compound, method, remark, result
"crystalline Ni3Ta–a-Al2O3 interface, with 7 O/nm² at the interface", r2SCAN, a learned potential made the glass; this method failed its lab check, eWF 5.132 eV
Bi(0001) on top of TaN(001) (rock salt type), r2SCAN+rVV10, -, angle of contact 0 deg; film–substrate separation 2.78 Å
PtSi(100)/rhombohedral LaAlO3(01-12), r2SCAN+rVV10, -, minimum interfacial distance 1.61 Å
NbN(100) contact to WS2 monolayer, r2SCAN+rVV10 with HSE06 band edges, "this method failed a lab check: a barrier's change between two contacts, against spectra", φBn 0.251 eV; φBp 1.816 eV
YScO3(001) contacted by Pt2B(0001), r2SCAN+rVV10 with HSE06 band edges, this method failed a lab check: a barrier's change between two metals on one substrate, φBn 3.22 eV; φBp 3.08 eV
Al0.1875Ga0.8125As–Ge heterointerface (substrate: Ge(110)), HSE06 + spin-orbit coupling, this method failed a lab check: barrier for electrons, barrier height for electrons going from the first layer to the second layer -0.099 eV
crystalline ScZrC2–a-Al2O3 interface, r2SCAN with HSE06 band edges, a learned potential made the glass; doubtful, φBp 4.987 eV
"Sr5Si3 on Si(110), with segregated Pt", r2SCAN with HSE06 band edges, this method failed its lab check, φBn 0.72 eV; φBp 0.40 eV
GeI2/HfS3 van der Waals heterostructure, r2SCAN+rVV10 with HSE06 band edges, this method failed a lab check: barrier for holes, barrier height for holes going from the bottom layer to the top layer -0.307 eV
monolayer WSe2 on HfN(100), r2SCAN+rVV10, -, unrelaxed W_sep 1.125 J/m²; vertical separation dz at the interface 2.953 Å; work function Φ of the contact 2.284 eV; vacuum level shift on adding the 2D layer 1.761 eV
"Si(110) with an Y3Si5 overlayer, with Te segregation", r2SCAN with HSE06 band edges, this method failed its lab check, φBn 0.23 eV; φBp 0.89 eV
Cr(100)/Dy2O3(110), r2SCAN+rVV10, this method failed a lab check: work of separation, W_sep 1.51 J/m²